Pt_Ni in the outermost plane of the ferromagnetic Ni(111) surface; rev-vdW-DF2; perpendicular height of platinum measured from the outermost atoms of the clean surface 0.13 Å; off-site displacement of Pt 0.13 Å; shortest Pt–Ni distance 2.51 Å; Bader net atomic charge Q(Pt) -0.53 e; Δm of the slab -0.3 μ_B; Δr_max (host atoms) 0.04 Å